DFT results

r²SCAN + T-matrix and Boltzmann transport gives an interstitial Cr atom in cubic BAs [F-43m, No. 216] (neutral, 1e20 defects/cm³, 300 K, relaxation-time approximation) (remark: this method missed its lab check) a frequency below which phonons carry 50% of the heat of 1.8 THz and a phonon MFP Λ at κ<sub>cum</sub>/κ<sub>L</sub> = 50% of 1100 nm.
transition-state theory with Eckart tunneling on ωB97M-V//ωB97X-D3(BJ) predicts that the gas-phase addition MoO2Br2 + H2 → Mo(OH)2Br2 (remark: not checked against measurements; needs a change of spin, so may be far slower; may be far slower at low pressure; a path in another spin may be far faster) has a log10 of the ratio of the singlet-path reaction rate to the collision rate at 100 °C in the high-pressure limit of -31.4, a log10 of the ratio of the singlet-path reaction rate to the collision rate at 200 °C in the high-pressure limit of -26.7, a log10 of the ratio of the singlet-path reaction rate to the collision rate at 300 °C in the high-pressure limit of -23.0 and a log10 of the ratio of the singlet-path reaction rate to the collision rate at 400 °C in the high-pressure limit of -20.2.